Within MS-PBEl, Ca2SrFeO6 (I4/m, no. 87) (remark: doubtful) is found to have a density of states within about 0.4 eV of the Fermi level of 0.130 states/eV per atom and a spin polarisation near the Fermi level of -99.66 %.
B19 TiPd was studied in r²SCAN, where its density of states within about 0.2 eV of the Fermi level equals 1.031 states/eV per atom and its mean Fermi velocity equals 3.210 10⁵ m/s.
Within GGA-PBEsol, the Hf6C5O(010) surface (C2/m, no. 12) (14.6 Å film) is found to have a density of states within about 0.2 eV of the Fermi level of 0.331 states/eV per atom.
A thin (110)-oriented layer of Cs2TlMnCl6 (about 8 Å thick (on the ordered crystal's own axes), with F for the outermost Cl) was studied in GGA-PBEsol, where its electron affinity equals 4.2 eV.
the In3Al2P4As(100) surface (C2, no. 5) (4.5 Å film) was studied in r²SCAN, where its ionization potential equals 5.5 eV.
Sr3Zn3Cd2InGa6 (C2, no. 5) was studied in r²SCAN, where its energy of formation equals -0.4 eV per atom.
Within TM, NbIr8 (I4/mmm, no. 139) (remark: doubtful: it includes the strain energy of another functional's geometry) is found to have an energy of formation of -0.2 eV per atom.
Within HSE, the Hf4CN3(10-10) surface (P-3m1, no. 164) (13.6 Å film) is found to have a computed band gap of 0.0 eV.
Within LDA, a neutral barium vacancy (V_Ba) in BaIrNiAs2 (I-4m2, no. 119) (25-atom cell, from the pure elements) (remark: doubtful: it includes the strain energy of another functional's geometry) is found to have a defect formation energy of 2.9 eV.
Nb2VRu6Zn3 (Immm, no. 71) was studied in AM05, where its density of states within about 0.4 eV of the Fermi level equals 0.823 states/eV per atom.
Within r2SCAN+rVV10, the FeRhPdZn(110) surface (F-43m, no. 216) (8.4 Å film) is found to have a net moment of 1.0 μB per atom.
Within r²SCAN, Ir2NiCu2Al5 (Amm2, no. 38) is found to have a density of states within about 0.2 eV of the Fermi level of 0.269 states/eV per atom.
Sr2Ag4TeS3 (Amm2, no. 38) was studied in r²SCAN (remark: doubtful: the cell and its end members may not have kept one structure), where its energy of mixing from SrAg2Te2 and SrAg2S2 in the I4/mmm structure equals 25.03 meV/atom.
Ba4ZnCdAs2Sb2 (Cm, no. 8) was studied in PBEsol+D3(BJ), where its energy of formation equals -0.9 eV per atom.
Within GGA-PBEsol, Mg5IrPd4 (P4/mmm, no. 123) is found to have a lowest optical phonon at the zone centre (negative if imaginary) of 58.80 cm⁻¹.
A substitutional strontium impurity at the lanthanum site (Sr_La) in La3Pt2CuIn3 (P31m, no. 157) (1 in 9) was studied in GGA-PBEsol, where its density of states within about 0.4 eV of the Fermi level equals 0.577 states/eV per atom.
A free-standing 2D crystal of PbCdSn2S4 (Pm, no. 6) (1 layer) was studied in rVV10 (remark: doubtful), where its ionization potential equals 3.9 eV.
Ba2Sr2HfTiS8 (Amm2) was studied in HSE, where its energy of formation equals -2.0 eV per atom.
Within rev-vdW-DF2, the IrNi2(001) surface (I4/mmm, no. 139) (20.6 Å film) is found to have a computed band gap of 0.0 eV.
A neutral calcium vacancy (V_Ca) in langasite-type Ca3Al3Si2TaO14 (46-atom cell) was studied in r2SCAN+rVV10 (remark: doubtful: the cell isn't fully relaxed), where its net spin moment of the cell equals 2 μB and its largest spin moment on one atom equals 0.447 μB.
A neutral zirconium vacancy (V_Zr) (site 1 of 2) in HfZrSe2Te2 (P3m1, no. 156) (48-atom cell, from the pure elements) was studied in r2SCAN-L (remark: doubtful: it includes the strain energy of another functional's geometry), where its defect formation energy equals 5.0 eV.
Within TPSS, a neutral tellurium vacancy (V_Te) in Mg2Cd2S3Te (Cmmm, no. 65) (32-atom cell, from the pure elements) (remark: doubtful: it includes the strain energy of another functional's geometry) is found to have a defect formation energy of 1.0 eV.
the AgCu9(110) surface (Pmmm, no. 47) (8.3 Å film) was studied in WC (remark: doubtful: it includes the strain energy of another functional's geometry), where its surface energy equals 1.8 J/m².
A thin (10-10)-oriented layer of copper diselenide (about 10 Å thick, with S for the outermost Se) was studied in HSE, where its computed band gap equals 0.0 eV.
Within PBEsol+DMFT, FePdP (P4/nmm, no. 129) is found to have a largest lasting moment of a d shell in the paramagnet of 0.433 μB, a largest instantaneous moment of a d shell of 1.701 μB and a mass enhancement of the quasiparticles of 1.481.
Sb substituting for Se (site 2 of 3) in Cd2Zn4S3Se3 (Pm) (1 in 6) was studied in GGA-PBEsol, where its substitution energy equals 2.3 eV.
Rb2P2MnS6 (P21/c) was studied in LDA, where its net moment equals 0.5 μB per atom.
A thin (101)-oriented layer of calcium chloride (about 14 Å thick, with I for the outermost Cl) was studied in GGA-PBEsol, where its ionization potential equals 6.5 eV.
Within GGA-PBEsol, a substitutional copper impurity at the germanium site (Cu_Ge) in thortveitite-type indium germanate (C2/m, no. 12) (1 in 6) is found to have a net spin moment of the cell of 1 μB and a largest spin moment on one atom of 0.321 μB.
Within HSE, a neutral palladium vacancy (V_Pd) (next to 2 Hf, 4 Pd and 6 Zn) in HfPd6Zn5 (Cmmm, no. 65) (36-atom cell, from the pure elements) (remark: doubtful: it includes the strain energy of another functional's geometry) is found to have a defect formation energy of 2.3 eV.
Within r2SCAN+rVV10, the Zr5RuCo4(110) surface (P4/mmm, no. 123) (9.0 Å film) is found to have a net moment of 0.2 μB per atom.
the Sc6TaO12(11-20) surface (R-3, no. 148) (9.2 Å film) was studied in GGA-PBEsol, where its ionization potential equals 5.3 eV.